Computed values

Within PBEsol on r2SCAN geometries, Al migration by the vacancy mechanism in HfB2 (space group P6/mmm) (on Hf's site, paired with a vacancy of Hf, rich limits set by the pure elements or spontaneous vacancies, ignoring other compounds) (remark: the same calculation in r2SCAN missed its lab check; may not be converged with the cell's size; an upper bound; a lower path may be missing; diffusion in real samples may be far faster) is found to have an activation energy of diffusion with equilibrium vacancies, Hf-rich of 10.69 eV and an activation energy of diffusion with equilibrium vacancies, B-rich of 7.46 eV.